At the HSE level, BaMgAg2Al [Imm2] shows a formation enthalpy of -0.2 eV atom⁻¹.
According to rMS-RPBEl, TiTaGaAl [Pmmm] has a formation enthalpy of -0.3 eV atom⁻¹.
According to LDA, KRbAl2Te4 [P2/m] has a formation enthalpy of -0.7 eV atom⁻¹.
According to LDA, LaScSe2 [P4/mmm] has a formation enthalpy of -1.7 eV atom⁻¹.
At the optB88-vdW level, Si5C3SnGe [Cm] (remark: doubtful: it includes the strain energy of another functional's geometry) shows a formation enthalpy of 0.2 eV atom⁻¹.
At the GGA-PBEsol level, TiV2RuN4 [P-3m1] shows a formation enthalpy of -1.0 eV atom⁻¹.
As measured, AuAl2 (Fm-3m) has a formation enthalpy of -30.2 kcal/mol (298 K). At the LAK level, purple plague (AuAl2) [Fm-3m] (remark: doubtful: it includes the strain energy of another functional's geometry) shows a formation enthalpy of -0.4 eV atom⁻¹.
At the GGA-PBEsol level, BaAlZn2Ga2 [P-3m1] shows a formation enthalpy of -0.2 eV atom⁻¹.
According to RPA@PBEsol, TiRuAl2 [Fm-3m] (remark: doubtful: it includes the strain energy of another functional's geometry) has a formation enthalpy of -0.5 eV atom⁻¹.
According to LDA, HfS2Cl2 [P-1] (remark: doubtful: it includes the strain energy of another functional's geometry) has a formation enthalpy of -1.6 eV atom⁻¹.
At the optB88-vdW level, MgPtPdGa [Pmmm] (remark: doubtful: it includes the strain energy of another functional's geometry) shows a formation enthalpy of -0.7 eV atom⁻¹.
At the HSE level, In5PBi2Sb2 [R3m] (remark: doubtful: it includes the strain energy of another functional's geometry) shows a formation enthalpy of -0.1 eV atom⁻¹.
According to r2SCAN+SOC, Mg3Ir2PtIn3 [P-62m] has a formation enthalpy of -0.4 eV atom⁻¹.
According to vdW-DF2, Cs2MgH4 [I4/mmm] has a formation enthalpy of -0.4 eV atom⁻¹.
According to HSE, CaHg4S3Te2 [R3m] has a formation enthalpy of -0.4 eV atom⁻¹.
According to PET-OMAD-S (machine-learned potential), CaTlInBr3Cl [Cm] has a formation enthalpy of -1.4 eV atom⁻¹.
At the BLYP level, IrAgIn2 [Pmmm] (remark: doubtful: it includes the strain energy of another functional's geometry) shows a formation enthalpy of 0.2 eV atom⁻¹.
At the PET-OMat-S (machine-learned potential) level, SnSi2 [C2/m] shows a formation enthalpy of 0.1 eV atom⁻¹.
According to HSE, CuPS [Pmn21] has a formation enthalpy of 0.0 eV atom⁻¹.
According to GGA-PBEsol, YCuSnSe2S [Cc] has a formation enthalpy of -1.0 eV atom⁻¹.
According to GGA-PBEsol, InGa2SbAs2 [Cm] has a formation enthalpy of -0.2 eV atom⁻¹.
At the rev-vdW-DF2 level, NaMgCuSe2 [P2/c] (remark: doubtful: it includes the strain energy of another functional's geometry) shows a formation enthalpy of -0.8 eV atom⁻¹.
At the LDA level, Li2Na2HfTe4 [C222] shows a formation enthalpy of -0.6 eV atom⁻¹.
According to GGA-PBEsol, Ni2Zn2Ge [P-3m1] has a formation enthalpy of -0.3 eV atom⁻¹.